Computed values

* amorphous In-Ga-O with In:Ga = 1:5, O atom (bonded to 1 In and 2 Ga; to 1 In and 3 Ga without the defect; 3.63 Å from the defect) at interstitial H (charge -1; as a hydroxyl; nearest metals Ga at 2.5 Å, In at 2.5 Å, Ga at 2.5 Å, Ga at 2.8 Å and In at 2.9 Å): r2SCAN meta-GGA (remark: not checked against measurements; a learned potential made the glass; metals trap two of the electrons, and in HSE06 such forms are almost never as stable as charge +1; without the cell's charged background, about 0.2 eV higher per unit of positive charge; with the core hole its sign may differ) initial-state O 1s binding energy relative to the average for oxygen in the defect-free film -0.01 eV, initial-state contribution to the O 1s binding energy shift, referenced to the same atom with no defect present -0.16 eV
* reaction CHC* → CH* + C* on N-terminated ε-TaN(10-11): harmonic transition-state theory on optB88-vdW//rev-vdW-DF2 (remark: the same calculation in rev-vdW-DF2 missed its lab check on barriers) base-10 logarithm of the forward reaction rate constant in s⁻¹ at 200 °C -11.3, base-10 logarithm of the forward reaction rate constant in s⁻¹ at 300 °C -7.0, base-10 logarithm of the forward reaction rate constant in s⁻¹ at 400 °C -3.9, log10(k_rev/s⁻¹) at 300 °C, per site at unit coverages -7.3
* low-density amorphous InGaZnO4 (5.53 g/cm³), O atom (bonded to 1 In and 2 Ga; 2.86 Å from the defect) at interstitial H (charge +1; as a hydroxyl; nearest metals Ga at 2.4 Å, Ga at 2.5 Å, In at 2.7 Å, Ga at 2.8 Å and In at 3.5 Å): r2SCAN meta-GGA (remark: not checked against measurements; a learned potential made the glass; without the cell's charged background, about 0.2 eV higher per unit of positive charge; with the core hole its sign may differ) initial-state O 1s binding energy relative to the average for oxygen in the defect-free film 0.54 eV, initial-state contribution to the O 1s binding energy shift, referenced to the same atom with no defect present 0.41 eV
* zinc-blende AlAs, palladium interstitial (Pd_i): HSE06 hybrid DFT (remark: a lower state may be missing; this method missed its lab check on levels) 0–0 transition energy for electron capture starting from charge state +1 1.85 eV, Franck–Condon shift for electron capture at charge +1 0.32 eV, emission peak energy for radiative electron capture in charge state +1 1.53 eV, FWHM at room temperature of the luminescence from electron capture by a centre of charge +1 0.32 eV